{"compound": "(11-20)-oriented Ru3LaSiSb surface", "space_group": "P-6m2", "system": "8.6 Å film", "method": "DFT (PBEsol)", "mean distance to the nearest neighbour [Å]": 2.574, "distance between the film's outermost nuclei [Å]": 8.023, "shortest distance between two atoms [Å]": 2.361}
{"compound": "Na2Bi2S3Te", "space_group": "Cm", "system": "(010) surface, 10.4 Å film", "method": "RPBE", "remark": "doubtful: it includes the strain energy of another functional's geometry", "surface energy [J/m2]": 0.34}
{"compound": "BiSb3Se2Te4", "space_group": "Cm", "system": "I on the Te site (ITe) (site 1 of 4), 1 in 12", "method": "PBE+D3(BJ)", "remark": "doubtful", "substitution energy [eV]": -0.16}
{"compound": "YScInN3", "space_group": "P3m1", "method": "AM05", "calculated widest gap near the Fermi level [eV]": 1.122, "calculated gap between filled and empty levels [eV]": 1.122}
{"compound": "simple cubic Si", "method": "r2SCAN meta-GGA", "density of states within about 0.4 eV of the Fermi level [states/eV per atom]": 0.439}
{"compound": "titanium molybdenum sulfide TiMoS4", "space_group": "P-6m2", "system": "Sb on the Ti site (SbTi), 1 in 4", "method": "r2SCAN+D3(BJ)", "density of states within about 0.4 eV of the Fermi level [states/eV per atom]": 0.199}
{"compound": "zinc-blende GaAs", "system": "Cd on the Ga site (CdGa), 1 in 16", "method": "DFT (PBE)", "remark": "doubtful", "substitution energy [eV]": 0.98}
{"compound": "Al2In4ScYN8", "space_group": "Fmm2", "method": "SevenNet-0 (machine-learned potential)", "highest zone-centre vibration of the computed cell [cm⁻¹]": 626.5}
{"compound": "lead tin oxide PbSn3O4", "space_group": "Pmm2", "system": "freestanding sheet, 1 layer", "method": "MACE-MPA-0+D3(BJ) (machine-learned potential)", "formation energy [eV/atom]": -1.32}
{"compound": "Au-Ag compound AuAg3", "space_group": "R-3m", "method": "MACE-MPA-0 (machine-learned potential)", "formation energy [eV/atom]": -0.02}
{"compound": "Ru-Co-Ni compound Ru2CoNi", "space_group": "Pmmm", "method": "DFT (PBEsol)", "remark": "without LO-TO splitting", "highest zone-center phonon [cm-1]": 248}
{"compound": "SiGe5", "space_group": "P21", "method": "SCAN", "calculated band gap [eV]": 0.76}
{"compound": "(100)-oriented ZnLaSbO surface", "space_group": "P4/nmm", "system": "4.2 Å film", "method": "r2SCAN meta-GGA", "electron affinity [eV]": 2.83}
{"compound": "(010)-oriented α-PbO2-type GeO2 surface", "system": "10.8 Å film", "method": "rigid-ion Morse (force field)", "surface energy [J/m2]": 1.71}
{"compound": "(001)-oriented eta-Sn4Au surface", "space_group": "Ccce", "system": "13.1 Å film", "method": "DFT (PBE)", "work function [eV]": 4.23}
{"compound": "WNbS2Te2", "space_group": "P-6m2", "method": "r2SCAN+rVV10", "density of states within about 0.4 eV of the Fermi level [states/eV per atom]": 0.512}